Task: estimate the GGA-PBEsol result for Y6Mg2AlIn3 [#107] (same cell size and shape as Y6Zn2AlIn3).
Answer: density of states within about 0.4 eV of the Fermi energy 0.655 states/eV per atom

Q: What does r²SCAN give for YPbGe [#6] (remark: doubtful)?
A: The density of states within about 0.4 eV of the Fermi energy is 0.414 states/eV per atom.

Q: What does HSE03 give for ZrAgGa [Amm2]?
A: The density of states within about 0.4 eV of the Fermi energy is 0.525 states/eV per atom.

Q: What does GGA-PBEsol give for mercury peroxide [#205] (P = 10 GPa)?
A: The density of states within about 0.4 eV of the Fermi energy is 0.255 states/eV per atom.

Task: estimate the GGA-PBEsol result for HfMo3S6Te2 [#156].
Answer: density of states within about 0.4 eV of the Fermi energy 0.191 states/eV per atom

Q: What does GGA-PBEsol give for InAlP2 [#12]?
A: The density of states within about 0.4 eV of the Fermi energy is 0.429 states/eV per atom.

Q: What does WC give for Hf2TiZr6Ag3 [#65] ((001) biaxial strain, ε = +1.5%)?
A: The density of states within about 0.4 eV of the Fermi energy is 0.896 states/eV per atom.

Task: estimate the r²SCAN result for PtCu2Al [P4/mmm].
Answer: density of states within about 0.4 eV of the Fermi energy 0.344 states/eV per atom

Task: estimate the LDA result for Sr5CaAg4In2 [#12].
Answer: density of states within about 0.4 eV of the Fermi energy 0.585 states/eV per atom

Task: estimate the GGA-PBEsol result for Hf2TiRh3Ni2B [#38].
Answer: density of states within about 0.4 eV of the Fermi energy 0.472 states/eV per atom, GH 105.1 GPa, isotropic Young's modulus in the Voigt–Reuss–Hill (VRH) scheme 272.1 GPa, highest Gamma-point phonon wavenumber of the calculated cell 515.3 cm-1, mixing enthalpy with respect to P-62m Hf3Rh3Ni2B and P-62m Ti3Rh3Ni2B 12.92 meV/atom and polycrystalline Poisson's ratio ν (Hill average) 0.294

Q: What does rVV10 give for W2Ti2Te5Se3 [Pm]?
A: The density of states within about 0.4 eV of the Fermi energy is 0.465 states/eV per atom.

Q: What does SCAN give for HfZrW2V4Ge4 [I4mm]?
A: The density of states within about 0.4 eV of the Fermi energy is 0.521 states/eV per atom.

Q: What does GGA-PBEsol give for MnIr4 [#87] (remark: not the ground state)?
A: The density of states within about 0.4 eV of the Fermi energy is 0.999 states/eV per atom, the spin polarization ratio near the Fermi energy is 10.51 % and the maximum atom-resolved spin moment is 2.052 μB.

Q: What does LDA give for ZrNb2ReS8 [#156] ((0001) biaxial strain, ε = +1.6%)?
A: The density of states within about 0.4 eV of the Fermi energy is 0.620 states/eV per atom and the maximum atom-resolved spin moment is 0.000 μB.

Task: estimate the HSE03 result for Sn8GeSi [#82].
Answer: density of states within about 0.4 eV of the Fermi energy 0.032 states/eV per atom and mixing enthalpy with respect to I-4 Ge9Si and I-4 Sn9Si 10.21 meV/atom

Q: What does HSE give for VTaGe4 [#2]?
A: The density of states within about 0.4 eV of the Fermi energy is 0.287 states/eV per atom.

Q: What does r²SCAN give for Ni6In5Sn [#155] ([0001]–[1-100] shear strain: +0.75%)?
A: The density of states within about 0.4 eV of the Fermi energy is 0.508 states/eV per atom, the strain energy is 0.146 meV/atom and the shearing stress (τ) is 0.357 GPa.

Q: What does r²SCAN give for PdPt7Si4 [#121]?
A: The density of states within about 0.4 eV of the Fermi energy is 0.266 states/eV per atom.

Task: estimate the OFR2 result for La6AlInC2 [#225].
Answer: density of states within about 0.4 eV of the Fermi energy 0.757 states/eV per atom

Q: What does HSE give for B3N2Sb [#115]?
A: The density of states within about 0.4 eV of the Fermi energy is 0.140 states/eV per atom.

Task: estimate the TPSS result for Ti3Ta2NbMo3Al3 [#35].
Answer: density of states within about 0.4 eV of the Fermi energy 0.569 states/eV per atom

Task: estimate the AM05 result for V6Mo3MnCr2 [Cmmm] (+2.4% uniaxial strain along [010], other dimensions held).
Answer: density of states within about 0.4 eV of the Fermi energy 0.828 states/eV per atom

Task: estimate the HSE03 result for Sn2PbGeSe8 [#10].
Answer: density of states within about 0.4 eV of the Fermi energy 0.431 states/eV per atom

Task: estimate the OFR2 result for Ta2Nb2Pt [Cm].
Answer: density of states within about 0.4 eV of the Fermi energy 0.799 states/eV per atom